DFT results

formula & symmetry & functional & formation energy [eV atom⁻¹] \\
\hline
Cu2ZnPbTe4 & I-42m & DFT-PBEsol & -0.12 \\